Simulation summary

Formula; Space group; Functional; Remark; net magnetic moment μ [μ_B/atom]
Co2IrPd6; P-3m1; r²SCAN; the magnetic order is undecided; 0.00
RbKHf6Ti9C12O6; P312; GGA-PBEsol; -; 0.00
ZnZrN2; R-3m; HSE; -; 0.00
CoPt2Zn; I4/mmm; r²SCAN; -; 0.59